DFT results

Y2FeCrO6 [P21/c], (10-1) surface, ending in 2 O over O | r2SCAN+U | surface energy 1.64 J/m²